Relaxed structures from a DFT study of these cases:
- a 2-atom Re cluster on monolayer 1T-SnS2
- a 3-atom Re cluster on monolayer 1T-SnS2

They can include metastable forms and reference structures, such as a clean host or a free molecule. Learned potentials proposed many of the starting structures, and made any amorphous part.

A slab (ReS32Sn16, net moment 1 μB), relaxed in r2SCAN+rVV10:
49
Lattice="14.6212 0 0 7.3106 12.6623 0 0 0 21.4" pbc="T T F"
S 3.684 2.309 1.749
S 12.98 11.533 1.749
S 8.99 11.522 1.776
S 7.308 2.109 2.004
S 10.962 2.112 2.026
S 14.588 2.124 1.997
S 5.49 5.308 2.002
S 9.138 5.271 2.026
S 12.794 5.276 2.047
S 16.433 5.292 2.036
S 7.301 8.426 2.006
S 10.961 8.406 1.997
S 14.627 8.42 2.036
S 18.271 8.438 2.017
S 16.48 11.597 2.002
S 20.086 11.607 2.006
Sn 3.676 0.012 2.533
Sn 5.491 3.213 3.444
Sn 14.666 12.646 3.444
Sn 10.968 0.003 3.491
Sn 14.582 0 3.46
Sn 9.142 3.168 3.498
Sn 12.788 3.167 3.507
Sn 16.433 3.183 3.478
Sn 7.314 6.331 3.491
Sn 10.964 6.326 3.507
Sn 14.613 6.327 3.528
Sn 18.273 6.34 3.492
Sn 9.119 9.463 3.46
Sn 12.801 9.475 3.478
Sn 16.454 9.489 3.492
Sn 20.1 9.494 3.484
S 3.689 4.224 4.948
S 7.306 10.549 4.937
S 14.641 10.58 4.948
S 9.135 1.042 4.953
S 12.764 1.058 4.97
S 7.298 4.224 4.954
S 10.962 4.218 4.973
S 14.611 4.221 4.989
S 5.48 7.389 4.952
S 9.126 7.36 4.969
S 12.789 7.378 4.989
S 16.455 7.39 4.973
S 18.277 10.549 4.952
Re 3.713 0.034 5.066
S 1.739 1.025 5.19
S 5.646 1.149 5.219
S 10.896 10.49 5.19

A slab (ReS32Sn16, net moment 0.5 μB), relaxed in PBEsol:
49
Lattice="14.5828 0 0 7.2914 12.629 0 0 0 21.3437" pbc="T T F"
S 3.66 2.296 1.749
S 12.933 11.494 1.749
S 8.955 11.485 1.753
S 7.3 2.11 1.973
S 10.936 2.108 2.014
S 14.548 2.129 1.976
S 5.479 5.292 1.979
S 9.116 5.26 2.015
S 12.763 5.264 2.033
S 16.392 5.279 2.009
S 7.282 8.4 1.985
S 10.941 8.377 1.976
S 14.591 8.399 2.009
S 18.225 8.418 1.992
S 16.436 11.571 1.979
S 20.029 11.578 1.984
Sn 3.649 0.002 2.552
Sn 14.541 -0.001 3.443
Sn 5.481 3.203 3.427
Sn 9.093 9.436 3.444
Sn 14.629 12.617 3.428
Sn 10.939 0.005 3.483
Sn 9.119 3.16 3.493
Sn 12.757 3.16 3.503
Sn 16.388 3.183 3.463
Sn 7.297 6.314 3.483
Sn 10.938 6.31 3.504
Sn 14.58 6.313 3.511
Sn 18.228 6.324 3.474
Sn 12.773 9.443 3.463
Sn 16.413 9.467 3.474
Sn 20.048 9.47 3.469
S 3.676 4.211 4.94
S 5.466 7.369 4.948
S 7.284 10.52 4.936
S 14.599 10.55 4.94
S 18.229 10.521 4.947
S 9.11 1.038 4.96
S 12.733 1.057 4.972
S 7.276 4.212 4.96
S 10.937 4.209 4.977
S 14.582 4.219 4.99
S 9.105 7.341 4.973
S 12.767 7.361 4.99
S 16.414 7.372 4.963
Re 3.689 0.026 5.088
S 1.738 1.026 5.213
S 5.606 1.131 5.218
S 10.872 10.466 5.213

A slab (ReS32Sn16, net moment 0.4 μB), relaxed in rev-vdW-DF2:
49
Lattice="14.7316 0 0 7.3658 12.7579 0 0 0 21.5616" pbc="T T F"
S 3.698 2.305 1.763
S 9.056 11.607 1.773
S 13.052 11.619 1.763
S 7.378 2.133 1.993
S 11.047 2.128 2.037
S 14.694 2.152 1.997
S 5.535 5.349 2.002
S 9.207 5.314 2.038
S 16.561 5.343 2.026
S 7.355 8.484 2.01
S 11.052 8.459 1.997
S 14.749 8.481 2.026
S 18.415 8.506 2.017
S 16.606 11.687 2.002
S 20.232 11.696 2.01
S 12.893 5.318 2.055
Sn 3.682 0 2.586
Sn 11.051 0.007 3.52
Sn 5.538 3.243 3.455
Sn 9.213 3.193 3.527
Sn 12.886 3.193 3.538
Sn 16.554 3.231 3.483
Sn 7.373 6.378 3.521
Sn 11.049 6.374 3.539
Sn 14.727 6.377 3.545
Sn 18.415 6.391 3.51
Sn 9.18 9.528 3.482
Sn 12.916 9.531 3.483
Sn 5.522 9.567 3.509
Sn 16.584 9.563 3.51
Sn 14.785 12.743 3.456
Sn 22.048 12.754 3.482
S 9.203 1.05 5.005
S 12.857 1.071 5.022
S 3.71 4.26 4.984
S 7.352 4.255 5.005
S 11.049 4.252 5.024
S 14.732 4.264 5.035
S 5.522 7.443 4.995
S 9.198 7.409 5.023
S 12.9 7.436 5.035
S 16.582 7.447 5.007
S 7.349 10.622 4.991
S 18.414 10.63 4.995
S 14.752 10.651 4.984
Re 3.713 0.019 5.152
S 1.767 1.04 5.293
S 5.636 1.127 5.277
S 10.992 10.581 5.293

A slab (Re2S32Sn16, net moment 2 μB), relaxed in r2SCAN+rVV10:
50
Lattice="14.6212 0 0 7.3106 12.6623 0 0 0 21.4" pbc="T T F"
S 12.794 11.545 1.031
S 3.718 2.286 1.91
S 7.247 2.286 1.911
S 9.107 11.524 1.9
S 16.479 11.523 1.903
S 10.965 2.12 1.966
S 14.621 2.121 1.965
S 12.794 5.276 2.039
S 10.866 8.366 1.953
S 14.723 8.366 1.953
S 20.104 11.591 2.029
S 9.122 5.295 2.075
S 16.465 5.296 2.075
S 7.308 8.442 2.102
S 18.28 8.441 2.101
S 5.483 5.283 2.168
Sn 12.794 9.685 2.683
Sn 3.76 0.027 2.825
Sn 7.205 0.028 2.829
Sn 10.955 0.034 3.463
Sn 14.633 0.034 3.461
Sn 1.825 3.136 3.488
Sn 9.141 3.136 3.489
Sn 12.794 3.144 3.46
Sn 10.951 6.268 3.544
Sn 14.637 6.268 3.545
Sn 9.125 9.502 3.546
Sn 16.464 9.501 3.543
Sn 7.317 6.345 3.602
Sn 18.27 6.345 3.603
Sn 20.105 9.517 3.552
Sn 5.483 3.204 3.696
Re 12.79 11.865 4.717
S 1.933 0.98 4.757
S 9.033 0.98 4.758
S 12.794 1.049 4.927
S 10.955 4.125 4.967
S 14.633 4.124 4.967
S 9.172 7.415 5.036
S 16.417 7.417 5.036
S 7.311 10.607 4.979
S 18.275 10.606 4.979
S 3.56 4.259 5.05
S 7.406 4.259 5.05
S 5.483 7.425 5.053
S 12.795 7.032 5.229
S 10.923 10.549 5.347
S 14.66 10.55 5.347
Re 12.793 9.287 5.352
S 5.482 1.254 5.48

A slab (Re2S32Sn16), relaxed in PBEsol:
50
Lattice="14.5828 0 0 7.2914 12.629 0 0 0 21.3437" pbc="T T F"
S 12.76 11.46 1.157
S 10.81 8.279 1.843
S 14.71 8.278 1.843
S 3.728 2.273 1.927
S 7.21 2.273 1.927
S 9.095 11.547 1.867
S 16.424 11.547 1.867
S 10.934 2.136 1.955
S 14.586 2.136 1.954
S 9.062 5.268 2.027
S 12.76 5.302 2.018
S 16.458 5.267 2.026
S 20.051 11.572 1.999
S 7.28 8.419 2.072
S 18.24 8.419 2.071
S 5.469 5.245 2.179
Sn 12.76 9.507 2.676
Sn 3.745 0.038 2.901
Sn 7.192 0.038 2.903
Sn 10.925 0.038 3.439
Sn 14.594 0.038 3.439
Sn 1.839 3.135 3.475
Sn 9.098 3.136 3.475
Sn 12.76 3.153 3.455
Sn 10.877 6.259 3.473
Sn 14.642 6.259 3.473
Sn 9.11 9.49 3.488
Sn 16.41 9.49 3.487
Sn 20.051 9.503 3.538
Sn 7.289 6.335 3.593
Sn 18.231 6.335 3.593
Sn 5.468 3.197 3.771
S 1.921 0.982 4.772
S 9.016 0.983 4.773
Re 12.759 11.849 4.796
S 12.76 1.055 4.919
S 10.922 4.169 4.946
S 14.598 4.168 4.945
S 9.166 7.381 5.009
S 16.355 7.38 5.009
S 7.293 10.588 4.963
S 18.225 10.588 4.963
S 3.51 4.282 5.078
S 7.427 4.283 5.079
S 5.468 7.419 5.053
S 12.762 6.971 5.314
Re 12.759 9.189 5.281
S 10.941 10.49 5.309
S 14.577 10.489 5.308
S 5.468 1.242 5.58

A slab (Re2S32Sn16), relaxed in rev-vdW-DF2:
50
Lattice="14.7316 0 0 7.3658 12.7579 0 0 0 21.5616" pbc="T T F"
S 12.89 11.565 1.196
S 10.922 8.349 1.842
S 14.858 8.349 1.842
S 3.748 2.287 1.94
S 7.3 2.287 1.94
S 9.185 11.677 1.886
S 16.595 11.677 1.886
S 11.045 2.154 1.984
S 14.735 2.154 1.984
S 9.15 5.314 2.047
S 12.89 5.346 2.034
S 16.63 5.314 2.046
S 20.256 11.691 2.03
S 7.348 8.502 2.096
S 18.431 8.503 2.096
S 5.524 5.303 2.208
Sn 12.89 9.568 2.679
Sn 3.775 0.044 2.934
Sn 7.275 0.045 2.936
Sn 11.038 0.039 3.485
Sn 14.742 0.039 3.485
Sn 1.859 3.167 3.515
Sn 9.19 3.167 3.515
Sn 12.89 3.181 3.491
Sn 10.981 6.313 3.493
Sn 14.799 6.313 3.492
Sn 9.197 9.588 3.513
Sn 16.582 9.588 3.513
Sn 7.363 6.4 3.633
Sn 18.417 6.4 3.633
Sn 20.256 9.601 3.579
Sn 5.524 3.234 3.815
S 1.931 1.001 4.832
S 9.118 1.001 4.832
Re 12.89 11.993 4.85
S 12.89 1.067 4.974
S 11.039 4.216 4.991
S 14.742 4.215 4.991
S 7.367 10.695 5.015
S 18.413 10.695 5.015
S 3.534 4.337 5.132
S 7.514 4.337 5.132
S 5.524 7.496 5.105
S 9.264 7.454 5.051
S 16.516 7.453 5.051
Re 12.889 9.308 5.314
S 12.891 7.083 5.351
S 11.059 10.612 5.359
S 14.72 10.611 5.36
S 5.525 1.242 5.667

A slab (Re3S32Sn16, net moment 1 μB), relaxed in r2SCAN+rVV10:
51
Lattice="14.6212 0 0 7.3106 12.6623 0 0 0 21.4" pbc="T T F"
S 12.791 11.606 1.057
S 3.615 2.279 1.833
S 7.367 2.296 1.827
S 14.746 8.322 1.833
S 16.638 11.563 1.827
S 10.821 8.338 1.862
S 8.977 11.534 1.862
S 5.481 5.301 2.002
S 7.296 8.433 2.005
S 18.297 8.427 2.001
S 16.401 5.248 2.091
S 9.195 5.25 2.091
S 20.11 11.669 2.091
S 10.974 2.115 2.202
S 14.627 2.11 2.203
S 12.796 5.281 2.203
Sn 12.8 9.563 2.597
Sn 11.027 12.635 2.597
Sn 14.585 12.641 2.579
Sn 5.486 3.223 3.485
Sn 7.314 6.321 3.475
Sn 18.269 6.327 3.481
Sn 9.075 9.46 3.495
Sn 16.5 9.47 3.484
Sn 20.097 9.505 3.475
Sn 1.847 3.167 3.61
Sn 9.12 3.156 3.608
Sn 10.957 6.34 3.617
Sn 14.633 6.347 3.61
Sn 7.314 12.65 3.617
Sn 18.259 12.651 3.608
Sn 12.795 3.166 3.713
S 5.484 7.387 4.932
S 2.021 0.944 4.977
S 8.938 0.94 4.961
S 3.636 4.284 4.982
S 7.333 4.284 4.98
S 9.084 7.342 4.979
S 16.494 7.338 4.982
S 12.794 7.609 4.977
S 7.245 10.527 4.979
S 18.342 10.54 4.98
S 12.785 1.031 5.106
S 10.941 4.226 5.106
S 14.641 4.232 5.106
Re 12.78 10.11 5.118
Re 11.49 12.344 5.118
Re 14.02 12.315 5.082
S 5.476 1.565 5.427
S 10.504 10.285 5.43
S 15.059 10.291 5.427

A slab (Re3S32Sn16, net moment 0.5 μB), relaxed in r2SCAN+rVV10:
51
Lattice="14.6212 0 0 7.3106 12.6623 0 0 0 21.4" pbc="T T F"
S 12.785 11.607 1.058
S 3.622 2.28 1.848
S 7.354 2.304 1.831
S 14.746 8.323 1.827
S 16.638 11.559 1.816
S 10.818 8.34 1.861
S 8.977 11.535 1.867
S 5.482 5.293 2.005
S 7.294 8.431 2.008
S 18.297 8.427 1.994
S 9.191 5.248 2.09
S 16.398 5.242 2.088
S 20.111 11.669 2.088
S 10.973 2.116 2.187
S 14.633 2.105 2.199
S 12.793 5.285 2.194
Sn 12.798 9.568 2.596
Sn 11.031 12.631 2.606
Sn 14.591 12.646 2.574
Sn 5.487 3.224 3.499
Sn 7.315 6.321 3.481
Sn 18.267 6.325 3.479
Sn 9.076 9.461 3.506
Sn 16.502 9.47 3.473
Sn 20.098 9.505 3.476
Sn 1.848 3.164 3.618
Sn 9.125 3.156 3.608
Sn 10.955 6.342 3.612
Sn 14.63 6.349 3.605
Sn 7.315 12.648 3.619
Sn 18.261 12.655 3.602
Sn 12.796 3.167 3.703
S 5.48 7.387 4.935
S 2.018 0.937 4.988
S 8.955 0.947 4.964
S 3.639 4.289 4.99
S 7.335 4.283 4.986
S 9.086 7.337 4.987
S 16.495 7.345 4.976
S 12.789 7.608 4.977
S 7.24 10.527 4.988
S 18.336 10.539 4.973
S 12.786 1.033 5.104
S 10.946 4.23 5.103
S 14.639 4.236 5.103
Re 12.776 10.108 5.114
Re 11.488 12.338 5.123
Re 14.026 12.318 5.073
S 5.473 1.561 5.429
S 10.501 10.279 5.442
S 15.057 10.287 5.404

A slab (Re3S32Sn16), relaxed in PBEsol:
51
Lattice="14.5828 0 0 7.2914 12.629 0 0 0 21.3437" pbc="T T F"
S 12.76 11.577 1.052
S 3.595 2.29 1.808
S 7.341 2.294 1.816
S 10.79 8.29 1.818
S 14.718 8.283 1.807
S 8.93 11.514 1.819
S 16.594 11.525 1.815
S 5.469 5.296 1.977
S 7.265 8.404 1.98
S 18.258 8.402 1.977
S 9.167 5.23 2.081
S 16.355 5.233 2.075
S 20.05 11.638 2.081
S 10.935 2.104 2.198
S 14.586 2.102 2.195
S 12.759 5.266 2.195
Sn 12.761 9.52 2.573
Sn 10.98 12.605 2.574
Sn 14.542 12.606 2.578
Sn 5.467 3.223 3.458
Sn 7.297 6.309 3.476
Sn 18.223 6.311 3.475
Sn 9.055 9.438 3.459
Sn 16.462 9.437 3.457
Sn 20.05 9.479 3.476
Sn 1.844 3.164 3.607
Sn 9.094 3.158 3.615
Sn 10.922 6.326 3.613
Sn 14.598 6.329 3.607
Sn 7.294 12.61 3.613
Sn 18.219 12.611 3.614
Sn 12.761 3.158 3.719
S 5.47 7.367 4.939
S 2.063 0.914 4.957
S 8.879 0.916 4.965
S 3.638 4.276 4.987
S 7.298 4.274 4.989
S 9.061 7.333 4.987
S 16.459 7.328 4.986
S 12.76 7.645 4.956
S 7.235 10.495 4.987
S 18.287 10.498 4.988
S 12.759 1.023 5.121
S 10.911 4.224 5.122
S 14.611 4.226 5.117
Re 12.758 10.093 5.088
Re 11.474 12.318 5.09
Re 14.034 12.313 5.09
S 5.47 1.56 5.41
S 10.495 10.269 5.4
S 15.022 10.271 5.407

A slab (Re3S32Sn16), relaxed in rev-vdW-DF2:
51
Lattice="14.7316 0 0 7.3658 12.7579 0 0 0 21.5616" pbc="T T F"
S 12.889 11.694 1.062
S 3.624 2.306 1.819
S 7.425 2.311 1.828
S 10.906 8.376 1.84
S 14.857 8.364 1.82
S 9.023 11.636 1.839
S 16.762 11.654 1.828
S 5.525 5.354 1.999
S 7.339 8.49 2.007
S 18.447 8.487 1.999
S 9.261 5.285 2.108
S 16.522 5.286 2.1
S 20.256 11.757 2.108
S 11.05 2.127 2.23
S 14.731 2.123 2.226
S 12.887 5.317 2.227
Sn 12.891 9.616 2.594
Sn 11.089 12.736 2.592
Sn 14.693 12.735 2.594
Sn 5.523 3.256 3.486
Sn 7.371 6.373 3.513
Sn 18.409 6.376 3.509
Sn 9.146 9.534 3.496
Sn 16.63 9.534 3.488
Sn 20.253 9.576 3.512
Sn 1.863 3.196 3.644
Sn 14.748 6.394 3.644
Sn 9.187 3.19 3.654
Sn 11.033 6.391 3.654
Sn 7.368 12.738 3.653
Sn 18.404 12.74 3.653
Sn 12.892 3.19 3.768
S 2.086 0.923 5.013
S 8.974 0.928 5.023
S 3.674 4.322 5.032
S 7.374 4.319 5.035
S 5.525 7.442 4.986
S 9.152 7.405 5.036
S 16.629 7.399 5.033
S 12.891 7.723 5.014
S 7.306 10.602 5.036
S 18.478 10.606 5.035
Re 12.889 10.201 5.13
Re 11.598 12.439 5.128
Re 14.168 12.432 5.126
S 12.888 1.033 5.176
S 11.022 4.266 5.176
S 14.761 4.269 5.17
S 5.527 1.565 5.457
S 10.611 10.379 5.451
S 15.168 10.382 5.46
